DFT results

Q: What does TM give for the (10-10) surface of Mg5Cu (P-62m, No. 189) (18.4 Å slab)?
A: The workfunction is 3.5 eV.